Computed values

Crystal  Case  Theory  Remark  Energy change on moving the solute from a substitutional site in bulk TiN to the most stable segregation site [eV]
substitutional Al on the Ti site at the Σ5 (210)/[001] STGB of rock-salt TiN  1 solute atom per 0.80 nm²  RPBE  not checked against measurements  -0.02